{"compound": "Ni2GaSbO6", "space_group": "R3, No. 146", "method": "r2SCAN", "density ρ [g/cm3]": 6.56, "energy relative to competing phases [meV/atom]": 33, "cohesive energy [eV atom⁻¹]": 4.71}